DFT results

a-In–Ga–Zn–O with cation ratio In:Ga:Zn = 2:1:1, In atom (bonded to 6 O; 3.12 Å from the defect) at interstitial H (charge +1; as a hydroxyl; nearest metals In at 2.5 Å, In at 2.5 Å, Ga at 2.5 Å, Ga at 2.5 Å and In at 2.9 Å) by DFT (r2SCAN) (remark: not checked against measurements; a learned potential made the glass; without the cell's charged background, about 0.2 eV higher per unit of positive charge; with the core hole its sign may differ) → initial-state indium 1s core-electron binding energy minus its mean value in the film without defects 0.29 eV, initial-state chemical shift of the In 1s XPS binding energy from the same atom's defect-free value 0.07 eV
amorphous ternary oxide containing indium and gallium in a mole ratio of 3 to 1, In atom (bonded to 5 O; 3.55 Å from the defect) at an O vacancy (charge +2; the missing O was bonded to 4 In; nearest metals In at 2.1 Å, In at 2.2 Å, In at 2.4 Å, In at 2.6 Å and In at 3.5 Å) by DFT (r2SCAN) (remark: not checked against measurements; a learned potential made the glass; the structure isn't a minimum in HSE06; without the cell's charged background, about 0.2 eV higher per unit of positive charge; with the core hole its sign may differ) → initial-state indium 1s core-electron binding energy minus its mean value in the film without defects 0.23 eV, initial-state chemical shift of the In 1s XPS binding energy from the same atom's defect-free value -0.15 eV
amorphous In-Ga-Zn oxide (In:Ga:Zn = 3:1:1), In atom (bonded to 5 O; to 6 O without the defect; 2.21 Å from the defect) at an O vacancy (charge +2; the missing O was bonded to 3 In; nearest metals In at 2.2 Å, In at 2.5 Å, In at 3.1 Å, Ga at 3.5 Å and In at 3.5 Å) by DFT (r2SCAN) (remark: not checked against measurements; a learned potential made the glass; without the cell's charged background, about 0.2 eV higher per unit of positive charge; with the core hole its sign may differ) → initial-state indium 1s core-electron binding energy minus its mean value in the film without defects 1.01 eV, initial-state chemical shift of the In 1s XPS binding energy from the same atom's defect-free value 0.69 eV
a-In–Ga–Zn–O with cation ratio In:Ga:Zn = 1:2:1, In atom (bonded to 6 O; 3.38 Å from the defect) at an O vacancy (charge +2; the missing O was bonded to 1 In, 1 Ga and 1 Zn; nearest metals Ga at 1.9 Å, Zn at 2.1 Å, In at 3.0 Å, In at 3.1 Å and In at 3.4 Å) by DFT (r2SCAN) (remark: not checked against measurements; a learned potential made the glass; the structure isn't a minimum in HSE06; includes a lasting rearrangement of the glass; without the cell's charged background, about 0.2 eV higher per unit of positive charge; with the core hole its sign may differ) → initial-state indium 1s core-electron binding energy minus its mean value in the film without defects 0.61 eV, initial-state chemical shift of the In 1s XPS binding energy from the same atom's defect-free value 0.44 eV
amorphous ternary oxide containing indium and gallium in a mole ratio of 1 to 1, In atom (bonded to 5 O; 3.78 Å from the defect) at interstitial H (charge -1; as a hydroxyl; nearest metals Ga at 2.3 Å, Ga at 2.6 Å, In at 2.6 Å, Ga at 2.7 Å and In at 2.7 Å) by DFT (r2SCAN) (remark: not checked against measurements; a learned potential made the glass; metals trap two of the electrons, and in HSE06 such forms are almost never as stable as charge +1; includes a lasting rearrangement of the glass; without the cell's charged background, about 0.2 eV higher per unit of positive charge; with the core hole its sign may differ) → initial-state indium 1s core-electron binding energy minus its mean value in the film without defects -0.02 eV, initial-state chemical shift of the In 1s XPS binding energy from the same atom's defect-free value 0.14 eV
amorphous ternary oxide containing indium and zinc in a mole ratio of 1 to 2, In atom (bonded to 5 O; 3.98 Å from the defect) at an O vacancy holding one H (charge +1; as H on metal; the missing O was bonded to 1 In and 3 Zn; nearest metals Zn at 1.9 Å, Zn at 1.9 Å, In at 2.4 Å, Zn at 2.8 Å and In at 3.0 Å) by DFT (r2SCAN) (remark: not checked against measurements; a learned potential made the glass; includes a lasting rearrangement of the glass; without the cell's charged background, about 0.2 eV higher per unit of positive charge; with the core hole its sign may differ) → initial-state indium 1s core-electron binding energy minus its mean value in the film without defects 0.33 eV, initial-state chemical shift of the In 1s XPS binding energy from the same atom's defect-free value -0.19 eV
amorphous In-Ga-Zn oxide (In:Ga:Zn = 2:3:1), In atom (with a share of the trapped electrons; neighbours O at 2.05, 2.13 and 2.18 Å; nearest metal Ga at 2.58 Å; 2.48 Å from the defect) at an O vacancy holding one H (charge -1; as H on metal; the missing O was bonded to 3 In; nearest metals In at 1.8 Å, In at 2.3 Å, In at 2.5 Å, Zn at 2.9 Å and Ga at 3.0 Å) by DFT (r2SCAN) (remark: not checked against measurements; a learned potential made the glass; metals trap two of the electrons, and in HSE06 such forms are almost never as stable as charge +1; without the cell's charged background, about 0.2 eV higher per unit of positive charge; with the core hole its sign may differ) → initial-state indium 1s core-electron binding energy minus its mean value in the film without defects -0.04 eV, initial-state chemical shift of the In 1s XPS binding energy from the same atom's defect-free value 0.32 eV
a-In–Ga–Zn–O with cation ratio In:Ga:Zn = 5:1:6, In atom (bonded to 5 O; to 6 O without the defect; 3.50 Å from the defect) at interstitial H (charge -1; as a hydroxyl; nearest metals In at 2.7 Å, Zn at 2.7 Å, Ga at 2.8 Å, Zn at 2.8 Å and Zn at 3.3 Å) by DFT (r2SCAN) (remark: not checked against measurements; a learned potential made the glass; it may ionize in a larger cell; metals trap two of the electrons, and in HSE06 such forms are almost never as stable as charge +1; without the cell's charged background, about 0.2 eV higher per unit of positive charge; with the core hole its sign may differ) → initial-state indium 1s core-electron binding energy minus its mean value in the film without defects 0.27 eV, initial-state chemical shift of the In 1s XPS binding energy from the same atom's defect-free value 0.37 eV